Computed values

formula & symmetry & system & functional & surface energy γ [J/m²] \\
\hline
Ni4Si & I4/m & (231) surface, no spin & r²SCAN & 2.23 \\
RhSrSi$_{2}$ & P2$_{1}$/m & (1 1 1)-oriented surface & r²SCAN & 1.00 \\
chalcopyrite SnZnP$_{2}$ & - & (1 1 6)-oriented surface & r2SCAN+rVV10 & 1.05 \\
TiSc$_{4}$Zn$_{3}$Ag$_{8}$F$_{28}$ & Pm & (1 2 $\bar{1}$)-oriented surface & r²SCAN & 0.34 \\
La2Rh6P & Fm-3m & (110) surface & r²SCAN & 1.56 \\
TiAsTe & Immm & (0 1 0)-oriented surface & r2SCAN+rVV10 & 0.73 \\
BiPdBa & P$\bar{6}$m2 & (10$\bar{1}$1)-oriented surface & r²SCAN & 0.59 \\
WZnSr$_{2}$O$_{6}$ & P2$_{1}$/c & (1 1 1)-oriented surface & r²SCAN & 1.10 \\